{"compound": "HfZrTiSiO8", "space_group": "I-4m2", "method": "MACE-MPA-0+D3(BJ) (machine-learned potential)", "incompressibility [GPa]": 207}
{"compound": "YSc2InN4", "space_group": "I-4m2", "system": "neutral vacant Y site, 32-atom host supercell, chemical potentials taken from the elemental phases", "method": "DFT (LDA)", "remark": "doubtful: it includes the strain energy of another functional's geometry", "energy of formation [eV]": 9.61}
{"compound": "InGaAlSb3 (010)", "space_group": "Imm2", "system": "film thickness 6.7 Å", "method": "DFT-PBEsol", "remark": "doubtful", "WF [eV]": 4.66}
{"compound": "BaPbSr2Ti4O12", "space_group": "P4/mmm", "method": "DFT-r2SCAN", "remark": "doubtful", "me* [mₑ]": 0.64}
{"compound": "Al3P2As", "space_group": "P1", "system": "neutral Al self-interstitial, 24-atom host supercell, chemical potentials taken from the elemental phases", "method": "DFT-PBEsol", "remark": "doubtful: it includes the strain energy of another functional's geometry", "energy of formation [eV]": 3.29}
{"compound": "W2MoS6", "space_group": "Cm", "system": "neutral vacant S site (site 5 of 6), 27-atom host supercell, chemical potentials taken from the elemental phases", "method": "PBE+D3(BJ)", "energy of formation [eV]": 3.25}
{"compound": "ordered TaS0.5Se1.5", "space_group": "Pm", "system": "2D sheet, 2L", "method": "SCAN", "density of states within about 0.2 eV of the Fermi energy [states/eV per atom]": 0.651}
{"compound": "TiAlGa2O6", "space_group": "R3", "method": "SevenNet-l3i5 (machine-learned potential)", "formation enthalpy [eV/atom]": -2.33}
{"compound": "ordered Ge1.5Si1.5N4", "space_group": "R3", "system": "neutral vacant N site (next to 1 Ge and 2 Si), periodic cell with 28 atoms", "method": "DFT (LDA)", "total magnetic moment per cell [μ_B]": 0.999, "highest spin moment of any atom [μ_B]": 0.177}
{"compound": "BiInAsSb (11-20)", "space_group": "R3m", "system": "film thickness 4.1 Å", "method": "DFT-r2SCAN", "conduction band minimum below the vacuum level [eV]": 4.15}
{"compound": "K2PdO2 (010)", "space_group": "Immm", "system": "film thickness 7.9 Å", "method": "DFT-PBEsol", "remark": "doubtful: the gap is so narrow that the bands may be crossed or inverted", "calculated Eg [eV]": 0.03}
{"compound": "FePd", "space_group": "P-6m2", "system": "(11-20) surface, 5.4 Å film", "method": "DFT-PBE", "calculated Eg [eV]": 0.00}
{"compound": "PtNiSi2", "space_group": "P4mm", "system": "neutral vacant Pt site, 32-atom host supercell, chemical potentials taken from the elemental phases", "method": "DFT-PBEsol", "energy of formation [eV]": 1.90}
{"compound": "ordered LiCl0.75Br0.25", "space_group": "Cmmm", "system": "Cl-site S (site 2 of 2), 1 out of 12", "method": "RPBE", "remark": "doubtful: it includes the strain energy of another functional's geometry", "substitution energy [eV]": 3.22}
{"compound": "In2Ga2As2BiSb", "space_group": "Pm", "method": "DFT-PBEsol", "mixing enthalpy with respect to R3m InGaAsBi and R3m InGaAsSb [meV atom⁻¹]": 1.548}
{"compound": "WC-type tungsten mononitride", "system": "W-site Mo, 12.5% Mo substitution", "method": "DFT (LDA)", "density of states within about 0.4 eV of the Fermi energy [states/eV per atom]": 0.500}